First-principles data

1. Ni3AgN (#221), +1.5% (001) biaxial strain: r²SCAN minimum optical phonon frequency ω_min at the Γ point (imaginary modes negative) 143.6 cm-1
2. TiPd7 (#225), -1.5% (001) biaxial strain: GGA-PBEsol minimum optical phonon frequency ω_min at the Γ point (imaginary modes negative) 37.96 cm-1
3. Al2SbAs (#123), [110] axis strained uniaxially by +2.4%: HSE06 minimum optical phonon frequency ω_min at the Γ point (imaginary modes negative) -110.0 cm-1
4. ZnGa2S2Te2 (#5): LDA minimum optical phonon frequency ω_min at the Γ point (imaginary modes negative) 66.66 cm-1
5. CsRbZnTe (F-43m): WC minimum optical phonon frequency ω_min at the Γ point (imaginary modes negative) 46.21 cm-1
6. β-Ti3Au (#223): HISS+SOC minimum optical phonon frequency ω_min at the Γ point (imaginary modes negative) 113.7 cm-1
7. Li2InBiTe4 (#10): GGA-PBEsol minimum optical phonon frequency ω_min at the Γ point (imaginary modes negative) 30.84 cm-1
8. MgZr2Rh (P4mm): MACE-MPA-0 (machine-learned potential) minimum optical phonon frequency ω_min at the Γ point (imaginary modes negative) 108.9 cm-1
9. CuAsSe (P-3m1): HSE06 minimum optical phonon frequency ω_min at the Γ point (imaginary modes negative) 50.52 cm-1
10. Pb2NiF6 (P-3), on the lattice of Sn2NiF6: rVV10 minimum optical phonon frequency ω_min at the Γ point (imaginary modes negative) 59.90 cm-1
11. epsilon1-Cu3Ge (Pmmn), +2% biaxial strain in the (010) plane: GGA-PBEsol minimum optical phonon frequency ω_min at the Γ point (imaginary modes negative) 96.38 cm-1
12. BaHfSb2O8 (#12): r²SCAN minimum optical phonon frequency ω_min at the Γ point (imaginary modes negative) -28.52 cm-1, mean electronic dielectric constant ε_∞ 3.324, n_avg (long-wavelength limit, mean over directions) 1.823
13. ThCr2Si2-type SrCo2Si2: SevenNet-l3i5 (machine-learned potential) minimum optical phonon frequency ω_min at the Γ point (imaginary modes negative) 133.0 cm-1
14. Mg2Pb2SnS5 (#160), P = 3 GPa: GGA-PBEsol minimum optical phonon frequency ω_min at the Γ point (imaginary modes negative) 41.56 cm-1
15. Nb2MoCo (#123), [001] axis strained uniaxially by +2.4%: GGA-PBEsol minimum optical phonon frequency ω_min at the Γ point (imaginary modes negative) 111.7 cm-1
16. MgSO4 (#141): GGA-PBEsol minimum optical phonon frequency ω_min at the Γ point (imaginary modes negative) 99.04 cm-1, direction-averaged lattice contribution to the thermal conductivity at room temperature 3.547 W/mK, lattice contribution to the thermal conductivity normal to the c axis at room temperature 3.390 W/mK, lattice thermal conductivity κ_L along c at room temperature 3.862 W/mK, Tr(κ_L)/3 at room temperature with zero isotopic mass variance 3.573 W/mK
17. TaMn4Pt (F-43m): r²SCAN minimum optical phonon frequency ω_min at the Γ point (imaginary modes negative) 120.8 cm-1
18. CaIrO3-type MgGeO3, -2% (010) biaxial strain: r²SCAN minimum optical phonon frequency ω_min at the Γ point (imaginary modes negative) 128.8 cm-1, mean electronic dielectric constant ε_∞ 3.581, n_avg (long-wavelength limit, mean over directions) 1.892; vs observed: unstrained MgGeO3 (phase not stated): refractive index = 1.759 (at 589 nm, greatest principal value)
19. HfSSe (#156), (0001) plane strained biaxially by -2.4%, remaining dimensions unchanged: rVV10 minimum optical phonon frequency ω_min at the Γ point (imaginary modes negative) 20.81 cm-1
20. W2TaAl3 (#65): PET-OMat-S (machine-learned potential) minimum optical phonon frequency ω_min at the Γ point (imaginary modes negative) 47.73 cm-1
21. CuSiO3 (#51), [010] axis strained uniaxially by -3%: r²SCAN+D3(BJ) (remark: not the ground state) minimum optical phonon frequency ω_min at the Γ point (imaginary modes negative) 48.05 cm-1
22. CaMnCr4Se8 (#216): r²SCAN minimum optical phonon frequency ω_min at the Γ point (imaginary modes negative) 81.92 cm-1
23. NaCu3TiS4 (#215): GGA-PBEsol minimum optical phonon frequency ω_min at the Γ point (imaginary modes negative) 79.95 cm-1, mean electronic dielectric constant ε_∞ 6.304, direction-averaged lattice contribution to the thermal conductivity at room temperature 1.938 W/mK, Tr(κ_L)/3 at room temperature with zero isotopic mass variance 1.944 W/mK, n_avg (long-wavelength limit, mean over directions) 2.511, double refraction (n_e − n_o) 0.000
24. Sr3CaGa2 (#123): SevenNet-0 (machine-learned potential) minimum optical phonon frequency ω_min at the Γ point (imaginary modes negative) 39.31 cm-1